{"compound": "Sr₅CaTe₆(131) slab", "space_group": "C2/m", "system": "top layer Sr₅CaTe₆, then Sr₅CaTe₆", "method": "r2SCAN+rVV10", "γ_surf [J m-2]": 0.43}
{"compound": "K₆Ti₂O₇(102̄) slab", "space_group": "P2₁/c", "system": "top layer KO, then K", "method": "r2SCAN meta-GGA", "γ_surf [J m-2]": 0.36}
{"compound": "MoO2(NO3)2", "space_group": "P21/c", "system": "(10-1) surface, ending in half a plane of O over N, 2 O, O, Mo, O, half a plane of O and 2 O", "method": "r2SCAN+rVV10", "γ_surf [J m-2]": 0.13}
{"compound": "Ba₄Ga₄SnSe₁₂(100) slab", "space_group": "P4̄2₁c", "system": "top layer Se, then Ga and BaSe", "method": "r2SCAN+rVV10", "γ_surf [J m-2]": 0.60}
{"compound": "VCoP(210) slab", "space_group": "Pnma", "system": "top layer P, then V", "method": "r2SCAN meta-GGA", "γ_surf [J m-2]": 2.06}
{"compound": "zinc silicate(100) slab", "space_group": "I4̄2m", "system": "top layer 2 O, then Zn₂Si", "method": "r2SCAN meta-GGA", "γ_surf [J m-2]": 1.01}
{"compound": "Mn₂B₃(010) slab", "space_group": "Cmcm", "system": "top layer Mn, then B", "method": "r2SCAN meta-GGA", "γ_surf [J m-2]": 1.85}
{"compound": "Zr₄CuSi₄(001) slab", "space_group": "C2/m", "system": "top layer ZrSi, then ZrSi and Cu", "method": "r2SCAN meta-GGA", "γ_surf [J m-2]": 1.92}
{"compound": "Hf₃Ge(100) slab", "space_group": "P4₂/n", "system": "top layer Hf, then Ge and Hf", "method": "r2SCAN meta-GGA", "γ_surf [J m-2]": 2.00}
{"compound": "Hg₂CdTeSe₂(100) slab", "space_group": "Cmc2₁", "system": "top layer HgSe, then CdTe", "method": "r2SCAN+rVV10", "γ_surf [J m-2]": 0.26}
{"compound": "Y₂Al₃Si₂(112̄) slab", "space_group": "C2/m", "system": "top layer Si, then Y₂Al₃", "method": "r2SCAN meta-GGA", "γ_surf [J m-2]": 1.10}
{"compound": "cuprostibite (dicopper antimonide)", "system": "(001) surface, top layer Sb, then Cu", "method": "r2SCAN meta-GGA", "γ_surf [J m-2]": 0.49}
{"compound": "HgCdSe₂(101) slab", "space_group": "I4̄2d", "system": "top layer a half layer of Se, then Hg, Se and Cd", "method": "r2SCAN+rVV10", "γ_surf [J m-2]": 0.47}
{"compound": "YCuS₂(011) slab", "space_group": "P2₁2₁2₁", "system": "top layer Cu, then S", "method": "r2SCAN meta-GGA", "γ_surf [J m-2]": 0.57}
{"compound": "C₂₆H₂₈CdN₄O₈(1̄11) slab", "space_group": "P1̄", "system": "top layer H, then H (out of C₃H), C, HO (out of H₂O₂N), H (out of CH₃), CH₂ (out of CH₃), H, HO, HON (out of H₂O₂N), CH, H, CH₂, 3 C (out of C₃H), N, C₃H and 3 C", "method": "r2SCAN+rVV10", "γ_surf [J m-2]": 0.19}
{"compound": "chalcopyrite ZnGeAs2", "space_group": "I-42d", "system": "(001) surface, ending in half a plane of As over ZnGe", "method": "r2SCAN meta-GGA", "γ_surf [J m-2]": 0.82}
{"compound": "Ag₄CuF₅(310) slab", "space_group": "I4/m", "system": "top layer F, then F and Ag", "method": "r2SCAN meta-GGA", "γ_surf [J m-2]": 0.55}
{"compound": "La2NbO5", "space_group": "I4/m", "system": "(211) surface, ending in O (out of 4 O) over 3 O (out of 4 O) and Nb", "method": "r2SCAN meta-GGA", "γ_surf [J m-2]": 0.69}
{"compound": "silver gallium telluride(001) slab", "space_group": "P4̄m2", "system": "top layer a half layer of Ag, then Te", "method": "r2SCAN+rVV10", "γ_surf [J m-2]": 0.39}
{"compound": "GaRuF₆(011̄2) slab", "space_group": "R3̄", "system": "top layer F, then 2 F", "method": "r2SCAN meta-GGA", "γ_surf [J m-2]": 0.69}
{"compound": "Ruddlesden-Popper Ca₃Ti₂O₇(110) slab", "system": "top layer O (out of CaO), then Ca (out of CaO) and O", "method": "r2SCAN meta-GGA", "γ_surf [J m-2]": 1.13}
{"compound": "Ca₂SnSe₃(103) slab", "space_group": "Immm", "system": "top layer Ca₂SnSe₃, then Ca₂SnSe₃", "method": "r2SCAN+rVV10", "γ_surf [J m-2]": 0.47}
{"compound": "ZrPtSi(100) slab", "space_group": "Pnma", "system": "top layer Zr, then Pt", "method": "r2SCAN meta-GGA", "γ_surf [J m-2]": 2.47}
{"compound": "HgCdO₂(100) slab", "space_group": "C2/m", "system": "top layer O, then HgCd", "method": "r2SCAN meta-GGA", "γ_surf [J m-2]": 0.46}